DFT results

Task: estimate the r2SCAN result for H interstitial (H_i) near the interface, o-Hf0.5Zr0.5O2(100) on a-SiO2 (2.7 Å into the amorphous SiO2 from interface 2, bonded to 1 O at charge +1, bonded to 1 Si + 1 Zr at charge -1) (remark: one site in one model; its depth differs with its charge; the same calculation in HSE06 missed its lab check).
Answer: effective correlation energy U for defect charge q = 0 -4.12 eV

Task: estimate the HSE06+rVV10 on r²SCAN+rVV10 geometries result for one Ir atom on free-standing monolayer 1H-MoS2 with two S vacancies, one in each face and as close as they can be, at 6% biaxial tension (remark: the same calculation in r2SCAN+rVV10 missed its lab check).
Answer: E_ads at the most favorable site, referenced to the isolated atom, positive for binding 8.51 eV and transition-state energy relative to the isolated atom, for passage through the sheet -8.20 eV